Calculated properties

Y2RuRh [Fm-3m] by r2SCAN => bare Drude plasma energy 5.94 eV, energy of the lowest plasmon mode 10.60 eV, Q_LSP (−ε′/ε″) at 633 nm 0.48, absorptance averaged over the solar spectrum in the opaque limit 40 %, visible transmittance T_vis at a film thickness of 10 nm 43 %, interband ε_2 averaged over 800–2500 nm 27